orthorhombic ordered Sn0.5Si0.5O2 in Pmn21, using the SnGeO4 cell parameters by r2SCAN meta-GGA -> calculated smallest direct gap 1.957 eV
trigonal GaInBP3 in P3m1, +1% isotropic strain within the (0001) plane by HSE06 hybrid DFT -> volume 19.3 Å³ per atom
orthorhombic AgFrS in Cmcm by DFT (PBEsol) -> static dielectric constant 9.8
hexagonal Ru3Ti3BP2 in P-62m by DFT (PBEsol) -> lowest optical phonon at the zone centre (negative if imaginary) 132.3 cm⁻¹
monoclinic SeOF2 in P21/m by PBEsol+D3 (remark: doubtful: it relaxed to a cell whose proportions differ from the given one's by over 8%) -> lowest optical phonon at the zone centre (negative if imaginary) 88.49 cm⁻¹
monoclinic Ca2Ba3As4 in C2/m by PET-MAD-S 1.6 (machine-learned potential) -> volume 32.9 Å³ per atom
tetragonal CdMgRb2As2 in P-4m2 by DFT (PBEsol) (remark: without LO-TO splitting) -> highest zone-center phonon 254 cm⁻¹
cubic BAs, under uniaxial strain of +1% in the [001] direction by GFN1-xTB (tight binding) -> energy relative to the unstrained cell 1.018 meV/atom, uniaxial stress, positive in tension 2.482 GPa
trigonal BeCd2S2Te in P3m1 by r2SCAN meta-GGA -> formation energy -0.57 eV per atom
monoclinic ordered Si0.5Ge0.5O2 in Cm by HISS -> volume 16.9 Å³ per atom
tetragonal W7V in P4/mmm by PET-OMAD-S (machine-learned potential) -> shear modulus (Hill average) 113.1 GPa, Young's modulus (Hill average) 299.2 GPa, elastic constant C11 433.9 GPa, elastic constant C12 198.6 GPa, elastic constant C13 208.3 GPa, elastic constant C33 429.1 GPa
tetragonal AlNb3 in P4/mmm by r2SCAN meta-GGA -> calculated band gap 0.00 eV; vs measured: AlNb3 (phase not stated): band gap 0 eV (a metal, no gap)
cubic AlIrHfMg in F-43m by DFT (PBEsol) -> formation energy -0.51 eV per atom
rhombohedral ScYO3 in R3c by SOGGA -> calculated band gap 4.47 eV; vs measured: ScYO3 (phase not stated): band gap 5.8 eV (film, co-sputtered on Ge)
chalcopyrite MgSiN2, at a pressure of 20 GPa by HSE06 hybrid DFT -> calculated band gap 5.00 eV; vs measured: MgSiN2 (Pna21) at ambient pressure: band gap 5.6 eV (X-ray emission and absorption)
orthorhombic SnBa3S4 in Pmm2, at a pressure of 6 GPa by HSE06 hybrid DFT -> calculated smallest direct gap 1.722 eV